Calculated properties

With DFT-HSE06, we obtain for ThIrSb [F-43m] a theoretical Eg of 1.07 eV.
With DFT-r2SCAN, we obtain for CsCu2Cl3 [Cmcm] (remark: without LO-TO splitting) a highest phonon wavenumber at q = 0 (without LO–TO splitting) of 281 cm⁻¹.
Calculations on LuRhPtSn [F-43m] with DFT-r2SCAN yield a mean atomic volume of 18.0 Å3/atom.
With DFT-PBEsol, we obtain for Ta3N4 [Pm-3m] an E_form of -1.14 eV per atom.
With DFT-PBE, we obtain for RbScBrCl2 [Cmcm] a volumetric mass density of 3.08 g/cm³, an energy relative to competing phases of 24 meV atom⁻¹, an energy of cohesion of 3.70 eV per atom and a N(EF) of 0.44 per eV per atom.
Calculations on V2Ga5 [P4/mbm] with r²SCAN+rVV10 yield a magnetic moment of 0.00 μ_B/atom.
Calculations on LiBaRhF6 [P312] with DFT-r2SCAN yield a mean atomic volume of 15.2 Å3/atom.
Calculations on Li2B2Se5 [Cmcm] (temperature: 300) with Boltzmann equation in r²SCAN yield a r²SCAN-calculated mean κph at 300 K of 1.26 W/mK.
Calculations on LiSn2Se3 [C2/c] with r²SCAN+rVV10 yield a magnetic moment of 0.00 μ_B/atom.
With DFT-PBEsol, we obtain for Mg2Ir3Zn [P63/mmc] a magnetic moment of 0.00 μ_B/atom.
With PBEsol, with HSE06's band energies, we obtain for LiRaH3 [Pm-3m] (carriers: holes) a hole mobility μh along the most favorable axis, calculated with full matrix elements of 390 cm² V⁻¹ s⁻¹, a weighted hole mobility μ(m*_DOS/me)^(3/2) of 390 cm² V⁻¹ s⁻¹, a hole transport lifetime τtr of 100 fs, a fraction of hole resistivity due to acoustic-phonon scattering of 30 % and a hole density-of-states effective mass (HSE06 bands) of 1.01 mₑ.
With r²SCAN+rVV10, we obtain for Mg2IrH3 [Cmc21] an E_form of -0.43 eV per atom.
Calculations on La2BeO4 [P21/c] with DFT-r2SCAN yield a magnetic moment of 0.00 μ_B/atom.
With DFT-r2SCAN, we obtain for 211 MAX phase Ti2AlC a r2SCAN resistivity of a square wire of width 8 nm at 300 K of 16.9 μΩ cm.
With DFT-r2SCAN, we obtain for LaTeCl [P4/nmm] (remark: without LO-TO splitting) a highest phonon wavenumber at q = 0 (without LO–TO splitting) of 234 cm⁻¹.
Calculations on CrBr2 [P42/mnm] with time-dependent LDA yield a main peak position of the TDDFT energy-loss function of 19.7 eV.